With OFR2, we obtain for Nb2TaHf9O3 in P-3m1, No. 164 (remark: doubtful: it includes the strain energy of another functional's geometry) an energy relative to the composition-weighted average of Hf3NbO and Hf3TaO in their Pm-3m forms of -0.165 meV/atom.